Calculated properties

Crystal & Space group & Case & Theory & Remark & Result \\
\hline
4H-SiC & P63mc & Zn on Si's site, 4H polytype, hexagonal (h) Si site, charge -1, 1 unpaired electron, no free-carrier scattering, averaged over directions & HSE06 (partly with r²SCAN force constants) + T-matrix and Boltzmann transport & the same calculation in r2SCAN missed its lab check on dopants that give free carriers; the defect's scattering is probably a little low; leaves out scattering by the defect's spin or reorientation; rough, as it's largely extrapolated to long waves; rough, as its electronic state depends on the k-points & k$_L$ (300 K, defect conc. 1e21 cm⁻³) 73.6 W/(m K) \\
monoclinic gallium oxide & - & substitutional iridium impurity at the gallium site, octahedral Ga position, charge q = 0, defect density 1e20 cm⁻³, isotropic average & r²SCAN + T-matrix and Boltzmann transport & this method missed its lab check & phonon thermal conductivity at room temperature with the defect's mass mismatch but unchanged force constants 15.5 W/(m K); κ$_L$ (300 K, defect IFC perturbation only) 17.9 W/(m K) \\